Calculated properties

With r2SCAN, we obtain for orthorhombic VTaBa2N6 in Amm2 a mean interatomic distance between tantalum and its 4 nearest neighbouring atoms of 1.922 Å.